First-principles data

formula & symmetry & functional & result \\
\hline
double perovskite caesium sodium bismuth chloride & - & r²SCAN+rVV10 & B$_{0}$ 24 GPa \\
tetragonal ZnMg$_{2}$N$_{2}$ & I4/mmm & DFT (r2SCAN) & calculated density 2.97 g/cm^3; E$_{compound}$ − E$_{competing}$ phases -17 meV/atom; E$_{coh}$ per atom 3.57 eV per atom \\
monoclinic SnZnAsP & Cc & r²SCAN+rVV10 & E$_{f}$ -0.26 eV per atom \\
InSbS & C2/m & r²SCAN+rVV10 & shear modulus 11 GPa; Young's modulus 28 GPa \\
monoclinic Ga$_{4}$Ni$_{2}$Er$_{3}$ & C2/m & isotropic Eliashberg theory in PBEsol & isotropic Eliashberg T$_{c}$ 2.2 K \\
(001) triclinic Ge$_{4}$TeS$_{3}$ surface & P-1 & r²SCAN+rVV10 & surface energy per unit area 0.23 J/m² \\
tetragonal magnesium indium telluride & I-4 & hybrid DFT (HSE06) & calculated E$_{g}$ 2.03 eV \\
BiZn2VO6 & P-1 & phonons at Γ and the response to a field (r²SCAN) & static dielectric constant used in AMSET 14.8; effective phonon energy for polar optical scattering 45 meV \\
orthorhombic Al$_{5}$RuMn$_{4}$ & Pmmm & DFT (r2SCAN) & E$_{f}$ -0.39 eV per atom \\
orthorhombic Pb$_{4}$NaS$_{5}$ & Immm & r²SCAN+rVV10 & signed spin polarisation of the current (majority +, minority −) 0.00 %; square root of the Fermi-surface average of v_F² 4.02 10⁵ m/s; ω$_{p}$,min over all directions 1.58 eV; ρ × λ 35.2 10⁻¹⁶ Ω m²; best-axis resistivity scaling figure of merit ρ$_{0}$ × λ 18.3 10⁻¹⁶ Ω m²; ρλ along the worst axis 75.3 10⁻¹⁶ Ω m² \\
C1b SnAuMn & - & DFT (PBEsol) & average phonon-limited current spin polarization 94 %; phonon-limited current spin polarization P, maximized over direction 94 %; unsigned mean current spin polarisation with phonon scattering alone 94 %; phonon-limited resistivity along the most conductive direction at 300 K 10.65 μΩ-cm \\
rhombohedral CrSc$_{3}$O$_{6}$ & R-3 & hybrid DFT (HSE06) & calculated E$_{g}$ 5.01 eV \\